Calculated properties

Calculations on the potassium zinc zirconium fluoride KZnZrF7 (Cmcm, No. 63) with DFT-r2SCAN yield a magnetic moment of 0.00 μB per atom.
With r²SCANh, we obtain for PrRhTe (F-43m) (remark: 4f moments left out) a magnetic moment of 0.00 μB per atom.